Calculated properties

Ge dangling bond bonded to two Si atoms and one Ge atom near the interface between SiO₂ and fully relaxed Si₀.₅Ge₀.₅(001), 1.4 Å into the Si0.5Ge0.5 from interface 1, total charge +1, reaction: Ge-H + H on an anion → bare Ge + H2 by r2SCAN (remark: one path at one site in one model; the same calculation in HSE06 missed its lab check) => energy of the transition state relative to the neutral dangling bond alone, H2 in the gas and a hole at the valence edge of Si0.5Ge0.5 0.74 eV, energy of the final state relative to the neutral dangling bond alone, H2 in the gas and a hole at the valence edge of Si0.5Ge0.5 0.33 eV